Simulation summary

RPA@r2SCAN predicts that AlCNb2 MAX phase (No. 194) has a formation energy of -0.6 eV per atom.